crystal  symmetry  method  remark  result
Zn2Ga8Al  C2/m, monoclinic  DFT-r2SCAN  -  E_f 0.10 eV/atom
Ca2LaTaN4  Pmn2_1, orthorhombic  DFT-r2SCAN  -  occupation n_5d per La atom 1.6; band center ε_5d − E_VBM of occupied La states -1.96 eV; occupation n_4f per La atom 0.2; band center ε_4f − E_VBM of occupied La states -1.29 eV; occupation n_5d per Ta atom 3.1; band center ε_5d − E_VBM of occupied Ta states -2.48 eV
Sr2AuGe2  C2/m, monoclinic  DFT-r2SCAN  metallic, and in good metals electrons carry most of the heat  B/G ratio 1.62; speed of sound (longitudinal) 3.65 km/s; transverse elastic wave velocity vt 2.13 km/s; average speed of sound 2.36 km/s; Debye temperature θD 235 K; κ_min 0.49 W/mK
(NH4)2TiF6  P-3m1  r2SCAN+rVV10  -  hole effective mass in the ab plane 16 m_0; mh* along c 21 m_0
Mg4Pt2Au  R-3m, rhombohedral  DFT-r2SCAN  -  Pt 5d partial density of states at the Fermi level per eV per Pt atom 0.16; Au 5d partial density of states at the Fermi level per eV per Au atom 0.044
Y4Zr3O12  P-1, triclinic  DFT-r2SCAN  -  occupation n_4d per Y atom 1.2; band center ε_4d − E_VBM of occupied Y states -2.31 eV; occupation n_4d per Zr atom 1.7; band center ε_4d − E_VBM of occupied Zr states -2.77 eV; occupation n_2p per O atom 4.9; band center ε_2p − E_VBM of occupied O states -1.72 eV
ZrTaGa  Fmmm, orthorhombic  DFT-r2SCAN  -  product of resistivity and electron mean free path along the least favourable axis 27.6 ×10⁻¹⁶ Ω m²
BaCaMnSe3  Cmcm, orthorhombic  DFT-HSE06  -  calculated Eg 2.59 eV
YCuAsO  P4/nmm, tetragonal  DFT-r2SCAN  -  electric field gradient (EFG) Vzz at yttrium nuclei 7.32 ×10²¹ V/m²; EFG asymmetry parameter η at the Y site 0.00; electric field gradient (EFG) Vzz at copper nuclei 1.28 ×10²¹ V/m²; EFG asymmetry parameter η at the Cu site 0.00; absolute value of eQV_zz/h at the copper nucleus 6.80 MHz; highest-frequency Cu NQR line 3.40 MHz
Ho-124 (Ba2HoCu4O8)  -  DFT-HSE06  4f levels left out  calculated Eg 0.00 eV
Pd6AuGe  P4/mmm  DFT-r2SCAN  -  product of resistivity and electron mean free path along the least favourable axis 11.4 ×10⁻¹⁶ Ω m²
LaMoPO  P4/nmm  DFT-r2SCAN  -  average net Bader charge per La atom 2.00 e; average net Bader charge per Mo atom 0.58 e; average net Bader charge per P atom -1.24 e; average net Bader charge per O atom -1.33 e
TaNb2In  Cmmm, orthorhombic  DFT-r2SCAN  -  mean Bader atomic volume of tantalum 18.5 Å³; mean Bader atomic volume of niobium 18.0 Å³; mean Bader atomic volume of indium 20.9 Å³
CaLaCoNbO6  Pc  r2SCAN+U  -  AFM–PM transition temperature TN 16 K; mean-field estimate of the ordering temperature 23 K; Weiss temperature -24 K; spin-wave bandwidth 4.0 meV; maximum magnon velocity 2.8 km/s
Co2GeAs  P21/c  DFT-r2SCAN  -  occupation n_3d per Co atom 8.0; centre of gravity of the occupied Co 3d states with respect to the Fermi energy -1.87 eV; occupation n_4s per Ge atom 1.5; centre of gravity of the occupied Ge 4s states with respect to the Fermi energy -8.97 eV; occupation n_4p per Ge atom 2.8; centre of gravity of the occupied Ge 4p states with respect to the Fermi energy -3.85 eV
YNi4B  P6/mmm, hexagonal  DFT-r2SCAN  -  mean Bader atomic volume of yttrium 13.9 Å³; mean Bader atomic volume of nickel 12.8 Å³; mean Bader atomic volume of boron 7.8 Å³
TiPd5Al4  P4/mmm, tetragonal  DFT-r2SCAN  -  E_f -0.83 eV/atom
Y2ScCu4Ge4  Immm, orthorhombic  DFT-r2SCAN  -  Y 4d partial density of states at the Fermi level per eV per Y atom 0.28; Sc 3d partial density of states at the Fermi level per eV per Sc atom 0.40; Cu 3d partial density of states at the Fermi level per eV per Cu atom 0.077; Ge 4s partial density of states at the Fermi level per eV per Ge atom 0.011; Ge 4p partial density of states at the Fermi level per eV per Ge atom 0.16
Ba3Sc2Sb4  C2/m  r2SCAN + SOC  -  energy separation of the spin-split valence bands 0.00 meV; valence-band spin-splitting coefficient α 0.00 eV Å; energy separation of the spin-split conduction bands 0.00 meV; conduction-band spin-splitting constant α 0.00 eV Å
Ga4Se3S  P6_3mc, hexagonal  r2SCAN+rVV10  -  V/N 23.8 A^3/atom
NiPd3Cu4  P4/mmm  DFT-r2SCAN  -  E_f -0.06 eV/atom
Y2RhIrGe2  Pmc2_1, orthorhombic  DFT-r2SCAN  -  g(EF) 0.35 per eV per atom
BaScF5  Immm  DFT-r2SCAN  -  dNN(Sc–F) 1.97 Å; dNN(Ba–F) 2.54 Å
OsOBr2  Immm, orthorhombic  r2SCAN+rVV10 shifted to the HSE06 gap  -  index of refraction for a-polarized light (589 nm) 4.40; index of refraction for b-polarized light (589 nm) 2.75; refractive index nc at 589 nm 2.49
ScCoCuSi2  I-4m2, tetragonal  DFT-r2SCAN  -  unscreened Drude plasma frequency ħω_p 4.33 eV; minimum unscreened plasma energy over polarizations 3.99 eV; ħω of the lowest plasmon 17.88 eV; Q_LSP (−ε′/ε″) at 633 nm 0.08; absorptance averaged over the solar spectrum in the opaque limit 46 %; visible light transmittance of a 10 nm film 32 %
C10H8Cl2N2OSV  P-1  r2SCAN+rVV10  -  mean Bader atomic volume of chlorine 31.9 Å³
Ti10GeBi6  P-31m, trigonal  DFT-r2SCAN  -  total DOS at the Fermi energy calculated with SOC 0.62 per eV per atom
Mg5AuZn4  P4/mmm  DFT-r2SCAN  -  imaginary part of the dielectric constant due to interband transitions at 3 eV 5.9; imaginary part of the dielectric constant due to interband transitions at 5 eV 1.6
Th2N2S  P-3m1, trigonal  DFT-r2SCAN  -  splitting of the top two valence bands 0.83 eV
Y3MgAl2  P-3m1  DFT-r2SCAN  -  intraband plasma frequency 2.70 eV; Fermi velocity vF (rms) 3.64 ×10⁵ m/s; product of resistivity and mean free path 26.6 ×10⁻¹⁶ Ω m²; lowest Drude plasma frequency 2.59 eV; highest plasma frequency ωp in any direction 2.92 eV; resistivity–mean free path product along the best axis 24.6 ×10⁻¹⁶ Ω m²
Pd7InP2Te2  I4/mmm, tetragonal  DFT-r2SCAN  -  occupation n_4d per Pd atom 9.2; centre of gravity of the occupied Pd 4d states with respect to the Fermi energy -3.38 eV; occupation n_5s per In atom 1.2; centre of gravity of the occupied In 5s states with respect to the Fermi energy -5.87 eV; occupation n_5p per In atom 2.0; centre of gravity of the occupied In 5p states with respect to the Fermi energy -3.72 eV
IrCu5Al6  Immm, orthorhombic  DFT-r2SCAN  -  g(EF) 0.18 per eV per atom